First-principles data

compound & case & method & remark & passivation reaction energy (negative if exothermic) exchanging atoms with double hcp La and hcp Hf (Fermi level at mid-gap of monoclinic HfO2) [eV] \\
\hline
an O vacancy with 2 La in place of 2 Hf beside it near the interface of monoclinic HfO2(001) on amorphous SiO2 & 0.2 Å into the monoclinic HfO2 from interface 1 & r2SCAN & one site in one model; the defect moves or rebonds away from this site; not checked against measurements & 2.51 \\